Simulation summary

When gaseous AlMe (name: methylaluminium) is calculated with binary-encounter-Bethe (BEB) theory on Hartree-Fock orbitals with an ωB97M-V threshold (remark: not checked against measurements), the maximum total EI cross section is 7.23 Å² and the electron energy at the ionization cross section maximum is 54 eV.
When gaseous Rh(dmae)2 (name: bis(2-dimethylaminoethoxo)rhodium) is calculated with binary-encounter-Bethe (BEB) theory on Hartree-Fock orbitals with an ωB97M-V threshold (remark: not checked against measurements; Hartree-Fock's electronic state may differ from DFT's), the maximum total EI cross section is 33.3 Å² and the electron energy at the ionization cross section maximum is 82 eV.
When gaseous SiPhCl3 (name: trichloro(phenyl)silane) is calculated with binary-encounter-Bethe (BEB) theory on Hartree-Fock orbitals with an ωB97M-V threshold (remark: not checked against measurements), the maximum total EI cross section is 23.1 Å² and the electron energy at the ionization cross section maximum is 74 eV.
When gaseous WHCl4 (name: tetrachlorohydridotungsten) is calculated with binary-encounter-Bethe (BEB) theory on Hartree-Fock orbitals with an ωB97M-V threshold (remark: not checked against measurements; Hartree-Fock's electronic state may differ from DFT's), the maximum total EI cross section is 16.3 Å² and the electron energy at the ionization cross section maximum is 73 eV.
We ran binary-encounter-Bethe (BEB) theory on Hartree-Fock orbitals with an ωB97M-V threshold on gaseous C2H2 (name: acetylene) and found that its maximum total EI cross section is 4.44 Å².
We ran binary-encounter-Bethe (BEB) theory on Hartree-Fock orbitals with an ωB97M-V threshold on gaseous AlCl2(OiPr) (name: dichloro(isopropoxo)aluminium) (remark: not checked against measurements) and found that its maximum total EI cross section is 17.3 Å² and its electron energy at the ionization cross section maximum is 76 eV.
We ran binary-encounter-Bethe (BEB) theory on Hartree-Fock orbitals with an ωB97M-V threshold on gaseous SiMe2(nBu) (name: butyldimethylsilicon) (remark: not checked against measurements) and found that its maximum total EI cross section is 20.1 Å² and its electron energy at the ionization cross section maximum is 70 eV.
When gaseous GaCl2(OPh) (name: dichloro(phenoxo)gallium) is calculated with binary-encounter-Bethe (BEB) theory on Hartree-Fock orbitals with an ωB97M-V threshold (remark: not checked against measurements), the maximum total EI cross section is 21.5 Å² and the electron energy at the ionization cross section maximum is 78 eV.
When gaseous NbOBr2 (name: dibromooxoniobium) is calculated with binary-encounter-Bethe (BEB) theory on Hartree-Fock orbitals with an ωB97M-V threshold (remark: not checked against measurements; Hartree-Fock's electronic state may differ from DFT's), the maximum total EI cross section is 12.6 Å² and the electron energy at the ionization cross section maximum is 70 eV.
When gaseous OsMe3 (name: trimethylosmium) is calculated with binary-encounter-Bethe (BEB) theory on Hartree-Fock orbitals with an ωB97M-V threshold (remark: not checked against measurements; Hartree-Fock's electronic state may differ from DFT's), the maximum total EI cross section is 16.1 Å² and the electron energy at the ionization cross section maximum is 70 eV.
When gaseous IrI2 (name: iridium diiodide) is calculated with binary-encounter-Bethe (BEB) theory on Hartree-Fock orbitals with an ωB97M-V threshold (remark: not checked against measurements; Hartree-Fock's electronic state may differ from DFT's), the maximum total EI cross section is 15.0 Å² and the electron energy at the ionization cross section maximum is 58 eV.
We ran binary-encounter-Bethe (BEB) theory on Hartree-Fock orbitals with an ωB97M-V threshold on gaseous 4-MeC6H4NH2 (name: 4-methylaniline) and found that its maximum total EI cross section is 17.8 Å².
We ran binary-encounter-Bethe (BEB) theory on Hartree-Fock orbitals with an ωB97M-V threshold on gaseous SnH2(NH3) (name: amminedihydridotin) (remark: not checked against measurements) and found that its maximum total EI cross section is 8.93 Å² and its electron energy at the ionization cross section maximum is 54 eV.
We ran binary-encounter-Bethe (BEB) theory on Hartree-Fock orbitals with an ωB97M-V threshold on gaseous CuCp(NCMe) (name: (acetonitrile)(cyclopentadienyl)copper) (remark: not checked against measurements; Hartree-Fock's electronic state may differ from DFT's) and found that its maximum total EI cross section is 20.4 Å² and its electron energy at the ionization cross section maximum is 82 eV.
We ran binary-encounter-Bethe (BEB) theory on Hartree-Fock orbitals with an ωB97M-V threshold on gaseous CoCp(NH3) (name: ammine(cyclopentadienyl)cobalt) (remark: not checked against measurements; Hartree-Fock's electronic state may differ from DFT's) and found that its maximum total EI cross section is 16.6 Å² and its electron energy at the ionization cross section maximum is 76 eV.
When gaseous BH3(PH3) (name: trihydrido(phosphine)boron) is calculated with binary-encounter-Bethe (BEB) theory on Hartree-Fock orbitals with an ωB97M-V threshold (remark: not checked against measurements), the maximum total EI cross section is 8.20 Å² and the electron energy at the ionization cross section maximum is 62 eV.
We ran binary-encounter-Bethe (BEB) theory on Hartree-Fock orbitals with an ωB97M-V threshold on gaseous SiH3(hmds) (name: (bis(trimethylsilyl)amino)silane) (remark: not checked against measurements) and found that its maximum total EI cross section is 29.0 Å² and its electron energy at the ionization cross section maximum is 72 eV.
We ran binary-encounter-Bethe (BEB) theory on Hartree-Fock orbitals with an ωB97M-V threshold on gaseous CH3Cl (name: chloromethane) and found that its maximum total EI cross section is 6.36 Å².
We ran binary-encounter-Bethe (BEB) theory on Hartree-Fock orbitals with an ωB97M-V threshold on gaseous CH2Ph (name: benzyl radical) and found that its maximum total EI cross section is 14.9 Å².
We ran binary-encounter-Bethe (BEB) theory on Hartree-Fock orbitals with an ωB97M-V threshold on gaseous TiH2Cl2 (name: dichlorodihydridotitanium) (remark: not checked against measurements; Hartree-Fock's electronic state may differ from DFT's) and found that its maximum total EI cross section is 9.99 Å² and its electron energy at the ionization cross section maximum is 72 eV.
We ran binary-encounter-Bethe (BEB) theory on Hartree-Fock orbitals with an ωB97M-V threshold on gaseous LaCl3(SMe2) (name: trichloro(dimethyl sulfide)lanthanum) (remark: not checked against measurements; Hartree-Fock's electronic state may differ from DFT's) and found that its maximum total EI cross section is 23.0 Å² and its electron energy at the ionization cross section maximum is 70 eV.
We ran binary-encounter-Bethe (BEB) theory on Hartree-Fock orbitals with an ωB97M-V threshold on gaseous RhCp(C2Me2) (name: (2-butyne)(cyclopentadienyl)rhodium) (remark: not checked against measurements; Hartree-Fock's electronic state may differ from DFT's) and found that its maximum total EI cross section is 25.9 Å² and its electron energy at the ionization cross section maximum is 74 eV.
We ran binary-encounter-Bethe (BEB) theory on Hartree-Fock orbitals with an ωB97M-V threshold on gaseous InMe2(nPr) (name: dimethyl(propyl)indium) (remark: not checked against measurements) and found that its maximum total EI cross section is 18.5 Å² and its electron energy at the ionization cross section maximum is 74 eV.
When gaseous AlF2Cl (name: chlorodifluoroaluminium) is calculated with binary-encounter-Bethe (BEB) theory on Hartree-Fock orbitals with an ωB97M-V threshold (remark: not checked against measurements), the maximum total EI cross section is 6.76 Å² and the electron energy at the ionization cross section maximum is 90 eV.
When gaseous PtMe2(cod) (name: (1,5-cyclooctadiene)dimethylplatinum) is calculated with binary-encounter-Bethe (BEB) theory on Hartree-Fock orbitals with an ωB97M-V threshold (remark: not checked against measurements; Hartree-Fock's electronic state may differ from DFT's), the maximum total EI cross section is 31.1 Å² and the electron energy at the ionization cross section maximum is 75 eV.
We ran binary-encounter-Bethe (BEB) theory on Hartree-Fock orbitals with an ωB97M-V threshold on gaseous SnMe2(NH2) (name: amidodimethyltin) (remark: not checked against measurements) and found that its maximum total EI cross section is 12.8 Å² and its electron energy at the ionization cross section maximum is 67 eV.
When gaseous ZnEt2(NHMe2) (name: (dimethylamine)diethylzinc) is calculated with binary-encounter-Bethe (BEB) theory on Hartree-Fock orbitals with an ωB97M-V threshold (remark: not checked against measurements), the maximum total EI cross section is 22.4 Å² and the electron energy at the ionization cross section maximum is 76 eV.
We ran binary-encounter-Bethe (BEB) theory on Hartree-Fock orbitals with an ωB97M-V threshold on gaseous GaMe(OEt) (name: ethoxo(methyl)gallium) (remark: not checked against measurements) and found that its maximum total EI cross section is 12.9 Å² and its electron energy at the ionization cross section maximum is 78 eV.
When gaseous SiBr(NMe2)3 (name: bromotris(dimethylamino)silane) is calculated with binary-encounter-Bethe (BEB) theory on Hartree-Fock orbitals with an ωB97M-V threshold (remark: not checked against measurements), the maximum total EI cross section is 29.8 Å² and the electron energy at the ionization cross section maximum is 74 eV.
When gaseous CrS3 (name: chromium trisulfide) is calculated with binary-encounter-Bethe (BEB) theory on Hartree-Fock orbitals with an ωB97M-V threshold (remark: not checked against measurements; its ionization threshold is unsure; Hartree-Fock's electronic state may differ from DFT's; spin-contaminated), the maximum total EI cross section is 12.6 Å² and the electron energy at the ionization cross section maximum is 68 eV.
When gaseous GaMe2Et (name: ethyldimethylgallium) is calculated with binary-encounter-Bethe (BEB) theory on Hartree-Fock orbitals with an ωB97M-V threshold (remark: not checked against measurements), the maximum total EI cross section is 14.8 Å² and the electron energy at the ionization cross section maximum is 74 eV.
We ran binary-encounter-Bethe (BEB) theory on Hartree-Fock orbitals with an ωB97M-V threshold on gaseous Ti(NEtMe)4 (name: tetrakis(ethylmethylamido)titanium) (remark: not checked against measurements; Hartree-Fock's electronic state may differ from DFT's) and found that its maximum total EI cross section is 45.3 Å² and its electron energy at the ionization cross section maximum is 76 eV.